formula & system & method & remark & ionisation energy (vertical) [eV] & first adiabatic ionization energy [eV] & adiabatic electron affinity E$_{ea}$ [eV] & vertical electron detachment energy of the anion [eV] \\
\hline
gaseous YCl3(OMe2) & name: trichloro(dimethyl ether)yttrium & CCSD(T)//ωB97X-D3(BJ) & not checked against measurements & 11.01 & 9.93 & 0.48 & 1.25 \\